{"compound": "zinc-blende Si0.5Ge0.5", "method": "PW91", "ΔE relative to P3m1 [meV/atom]": 0.05}
{"compound": "4H-SiC", "space_group": "P63mc", "method": "PBEsol", "ΔE relative to P3m1 [meV/atom]": -225.8}
{"compound": "LiSbS2", "space_group": "P4/mmm", "method": "r2SCAN", "ΔE relative to P3m1 [meV/atom]": -56.50}
{"compound": "wurtzite ZnS", "method": "PET-OMat-S (machine-learned potential)", "ΔE relative to P3m1 [meV/atom]": 1.81}